C12H12AuClF6N3P (P-1, No. 2) | r²SCAN+rVV10 | n(C 2p) per atom summed over filled states: 2.7 | centre of gravity of the occupied C 2p states with respect to the top of the valence band: -5.34 eV | n(P 3p) per atom summed over filled states: 0.8 | centre of gravity of the occupied P 3p states with respect to the top of the valence band: -8.04 eV | n(Cl 3p) per atom summed over filled states: 5.5 | centre of gravity of the occupied Cl 3p states with respect to the top of the valence band: -2.03 eV
HoMoO6Sr2 (P21/c, No. 14) | r²SCAN+U | CBM effective mass: 1.20 m_e
CaV2O6·4H2O (P-1, No. 2) | r2SCAN meta-GGA | mh* (∥ a): 1.3 m_e | mh at 10° to [001]: 30 m_e
C13H13AgN4O4S (P-1) | r²SCAN+rVV10 | hole effective mass at 11° from the normal to the bc plane: 8.6 m_e | mh at 22° to [001]: 17 m_e | hole effective mass mh* at 22° from [010]: 29 m_e
BaCoIn3 (Pm-3m, No. 221) | r2SCAN meta-GGA | magnetization M: 0.00 μ_B/atom
Pd4Sc5Sn (P4/mmm, No. 123) | r2SCAN meta-GGA | ħω_p (intraband, unscreened): 4.72 eV | smallest principal value of unscreened ħω_p: 3.07 eV | energy of the lowest plasmon mode: 11.52 eV | quasi-static Q_LSPR (−ε1/ε2) at 633 nm: 0.40 | absorptance averaged over the solar spectrum in the opaque limit: 41 % | T_vis of a 10 nm film: 43 %
CoPt2Rb2S4 (C2/m, No. 12) | r²SCAN+rVV10 | Co-site μ_spin magnitude (incl. SOC): 1.03 μ_B
Ag7Al3Zn2 (P2/m, No. 10) | r2SCAN meta-GGA | electronic density of states at the Fermi level N(EF): 0.27 per eV per atom
Tl3LaTb2Se6 (C2/m) | r²SCAN+rVV10 | formation energy: -1.62 eV/atom
Ga3PdRu2 (Cmmm, No. 65) | r2SCAN meta-GGA | n(Ru 4d) per atom summed over filled states: 7.5 | EF-referenced center of mass of the occupied Ru 4d partial DOS: -2.25 eV | n(Pd 4d) per atom summed over filled states: 9.3 | EF-referenced center of mass of the occupied Pd 4d partial DOS: -3.70 eV | n(Ga 4s) per atom summed over filled states: 1.0 | EF-referenced center of mass of the occupied Ga 4s partial DOS: -7.70 eV
CaPd4Sb2Zn (R-3m, No. 166) | r2SCAN meta-GGA | n(Sb 5p) per atom summed over filled states: 3.8 | EF-referenced center of mass of the occupied Sb 5p partial DOS: -3.53 eV
Mn8Ta3Zn (P3m1, No. 156) | r2SCAN meta-GGA | mean atomic volume: 13.9 Å³ per atom
La6RuRh2Pt (R3) | r2SCAN meta-GGA (remark: metallic, and in good metals electrons carry most of the heat) | B/G: 2.91 | longitudinal speed of sound: 3.11 km s⁻¹ | transverse wave speed cT: 1.51 km s⁻¹ | average sound velocity: 1.69 km s⁻¹ | Debye temperature TD: 163 K | minimum phonon thermal conductivity: 0.35 W/m·K
MgPd8Te2 (C2/m, No. 12) | r2SCAN meta-GGA | elastic modulus c46: -7.0 GPa
cubic NpO7P2 | r2SCAN meta-GGA | mean atomic volume: 17.1 Å³ per atom
Ca2Cs3Se6U (C2/m, No. 12) | r²SCAN+rVV10 | maximum sphere-projected spin moment: 1.35 μ_B
Ta3SeBr6Cl (P3m1) | r²SCAN+rVV10 | calculated min. direct gap: 0.95 eV | calculated band gap including spin-orbit coupling: 0.96 eV
MgMoRh6 (P4/mmm) | r2SCAN meta-GGA | ħω_p (intraband, unscreened): 5.03 eV | smallest principal value of unscreened ħω_p: 4.34 eV | energy of the lowest plasmon mode: 22.07 eV | quasi-static Q_LSPR (−ε1/ε2) at 633 nm: 0.20 | absorptance averaged over the solar spectrum in the opaque limit: 28 % | T_vis of a 10 nm film: 8 %
Ce2Ir2Pb (P4/mbm, No. 127) | r2SCAN meta-GGA | Fermi-level DOS projected onto Ce 5d orbitals (per eV per Ce atom): 0.46 | Fermi-level DOS projected onto Ce 4f orbitals (per eV per Ce atom): 1.25 | Fermi-level DOS projected onto Ir 5d orbitals (per eV per Ir atom): 0.17 | Fermi-level DOS projected onto Pb 6s orbitals (per eV per Pb atom): 0.028 | Fermi-level DOS projected onto Pb 6p orbitals (per eV per Pb atom): 0.37
SmRu2 (Fd-3m) | r2SCAN meta-GGA | real permittivity ε′ at 633 nm: -23 | imaginary part of the relative permittivity at 633 nm: 40
Ba2Li2Se5U (C2/m, No. 12) | HSE06 hybrid DFT | calculated band gap Eg: 2.19 eV
Co2ScZn (Cmcm, No. 63) | r2SCAN meta-GGA | modulus of rigidity (G): 41.3 GPa | elastic modulus: 110 GPa | Poisson's ratio: 0.34 | ρ: 6.88 g/cm³ | inverse volume compressibility: 110 GPa | A^U: 1.8
IrMg4PtSn2 (P-6m2, No. 187) | r2SCAN meta-GGA | n(Ir 5d) per atom summed over filled states: 8.5 | EF-referenced center of mass of the occupied Ir 5d partial DOS: -2.67 eV | n(Pt 5d) per atom summed over filled states: 9.3 | EF-referenced center of mass of the occupied Pt 5d partial DOS: -3.95 eV | n(Sn 5s) per atom summed over filled states: 1.6 | EF-referenced center of mass of the occupied Sn 5s partial DOS: -8.16 eV
FrAu (Cmcm) | r2SCAN meta-GGA | average partial charge on francium by Bader partitioning: 0.74 e | average partial charge on gold by Bader partitioning: -0.74 e